First-principles data

| Crystal | Symmetry | Theory | Fermi-level DOS including spin-orbit effects [per eV per atom] |
|---|---|---|---|
| Cu3Ga4PtY2 | P-4m2 | r2SCAN meta-GGA | 0.45 |